Simulation summary

* Hg2Mg3SSe4 [R3m, no. 160]: PET-MAD-S 1.6 (machine-learned potential) lowest zone-center optical phonon frequency (negative if imaginary) 20.07 cm^-1
* W2CoPt [Pmmm, no. 47]: GGA-PBEsol lowest zone-center optical phonon frequency (negative if imaginary) 97.83 cm^-1
* Zn2SnSiO6 [R3, no. 146]: SevenNet-l3i5 (machine-learned potential) lowest zone-center optical phonon frequency (negative if imaginary) 103.8 cm^-1
* TiNbNi2Cu [Ama2, no. 40]: MACE-MPA-0 (machine-learned potential) lowest zone-center optical phonon frequency (negative if imaginary) -62.77 cm^-1
* GaAl4N5 [Imm2]: GGA-PBEsol lowest zone-center optical phonon frequency (negative if imaginary) 154.5 cm^-1, average high-frequency dielectric constant 4.840, long-wavelength refractive index n∞ averaged over polarisation directions 2.200
* Cr3IrN [Pm-3m, no. 221]: r²SCAN (remark: doubtful) lowest zone-center optical phonon frequency (negative if imaginary) 131.5 cm^-1
* Sn2Cd2SeTe3 [I4/mmm, no. 139]: PET-OMAD-S (machine-learned potential) lowest zone-center optical phonon frequency (negative if imaginary) -49.02 cm^-1
* Li3PSe4 [Pmn21]: PET-OMAD-S (machine-learned potential) lowest zone-center optical phonon frequency (negative if imaginary) 34.21 cm^-1
* GeHBr3 [P63]: MACE-MPA-0+D3(BJ) (machine-learned potential) lowest zone-center optical phonon frequency (negative if imaginary) 28.91 cm^-1
* NaLiWO4 [I-4, no. 82]: PET-OMat-S (machine-learned potential) lowest zone-center optical phonon frequency (negative if imaginary) 139.7 cm^-1
* C16H10ZnN4O2 [P-1, no. 2], at 3 GPa: rVV10 lowest zone-center optical phonon frequency (negative if imaginary) -63.88 cm^-1
* CuAlTe2 [Pm, no. 6]: r²SCAN+D3(BJ) lowest zone-center optical phonon frequency (negative if imaginary) 24.31 cm^-1